compound & space group & case & theory & remark & isotropic ²⁷Al HFCC [MHz] & axial part b of the aluminum-27 hyperfine interaction (A∥ = A$_{iso}$ + 2b) [MHz] \\
\hline
wurtzite AlN & P63mc & B on Al's site next to Mg on Al's site, charge 0, spin 1/2, about Cs symmetry, nucleus: Al with 4 N at 1.89 to 1.90 Å, 4.6 Å from the atom with the most spin, mean of 2 alike & DD-PBE0 on HSE06 geometries & the isotropic part lacks core polarization & 3.68 & 1.13 \\
alpha-Al2O3 & R-3c & C on O's site next to Ge on Al's site, charge 0, spin 1/2, about C1 symmetry, nucleus: Al with 5 O at 1.86 to 2.05 Å and 1 C at 2.03 Å, 2.03 Å from the atom with the most spin & DD-PBE0 on HSE06 geometries & the isotropic part lacks core polarization & 70.5 & 8.11 \\